Within r2SCAN+rVV10, Ga substituting for Zn in Zn2Al5 in C2/m (1 in 10) (remark: doubtful) is found to have a density of electronic states g(E) within roughly 0.4 eV on either side of the Fermi level of 0.334 states/eV per atom. Within PET-OMat-S (machine-learned potential), the D022 tantalum trialuminide(100) surface (7.7 Å film) is found to have a surface energy per unit area of 1.95 J m⁻². Within rSCAN, the Al<sub>4</sub>As<sub>5</sub>Ga(100) surface in Imm2 (8.0 Å film) (remark: doubtful: it includes the strain energy of another functional's geometry) is found to have a surface energy per unit area of 0.82 J m⁻². Within Stillinger-Weber (force field), CdZn3Se4 in Cm is found to have a mean atomic volume of 23.9 Å3/atom. Within PET-MAD-S 1.6 (machine-learned potential), a neutral Ru vacancy in RuB2 in Pmmn (24-atom cell, Ru-rich) is found to have a formation enthalpy of 4.71 eV. Within optB86b-vdW, a neutral cobalt vacancy (next to 6 Co, 1 Ge and 6 Si) in Co<sub>4</sub>GeSi<sub>3</sub> in R3 (32-atom cell, from the pure elements) (remark: doubtful: it includes the strain energy of another functional's geometry) is found to have a formation enthalpy of 1.41 eV. Within PBE+D3(BJ), a neutral Sn interstitial in MgSnO2 in Pm (24-atom cell) (remark: doubtful) is found to have a computed max. energy gap near E<sub>F</sub> of 0.372 eV. Within PBE, the N<sub>3</sub>Sc<sub>2</sub>Y(10-10) surface in P-3m1 (5.7 Å film) is found to have a mean distance to the closest neighbouring atom of 2.034 angstrom, a separation of the film's two opposite outermost atomic planes of 4.184 angstrom and a minimum interatomic distance of 1.991 angstrom. Within PBE, BaIn<sub>4</sub>O<sub>10</sub>Sr<sub>3</sub> in P1 is found to have a mixing enthalpy with respect to Ima2 Ba<sub>2</sub>In<sub>2</sub>O<sub>5</sub> and Ima2 Sr<sub>2</sub>In<sub>2</sub>O<sub>5</sub> of 1.750 meV per atom. Phosphorus on the carbon site (next to 4 Hf and 2 Ta) in C<sub>3</sub>HfTa<sub>2</sub> in I4/mmm (1 in 15) was studied in PBEsol, where its unit-cell edge length a equals 3.205 angstrom, its c equals 13.59 angstrom, its ⟨d⟩ from the doped site to its 6 NNs equals 2.398 angstrom and its ΔV<sub>atom</sub>/V<sub>atom</sub> equals 2.881 %. Within HSE06@PBE, As<sub>5</sub>Ga<sub>3</sub>In<sub>2</sub> in C2 is found to have a computed band-gap energy of 0.73 eV. When Ga0.6In0.4As (alloy, F-43m) is measured, the band gap is 0.9 eV (polycrystal, direct, n-type, extrapolated to 0 K, optical absorption). Within r²SCAN, a 2D sheet of Ge<sub>3</sub>S<sub>2</sub>Se<sub>6</sub>Sn (remark: doubtful) is found to have a CBM depth below vacuum of 5.59 eV. Co<sub>6</sub>Ge<sub>6</sub>Ti in P6/mmm was studied in PBE, where its mean atomic volume equals 13.1 Å3/atom. Within PBE, Sn3PbSe4 in Pm-3m (remark: doubtful: it includes the strain energy of another functional's geometry) is found to have a mixing enthalpy with respect to Fm-3m PbSe and Fm-3m SnSe of 5.878 meV per atom. Within PBEsol, GaAlAsSb in R3m is found to have a mean atomic volume of 25.7 Å3/atom. Within PBE, Hf<sub>2</sub>N<sub>3</sub>Ti in Immm (remark: doubtful: it includes the strain energy of another functional's geometry) is found to have a mixing enthalpy with respect to Fm-3m HfN and Fm-3m TiN of 2.259 meV per atom.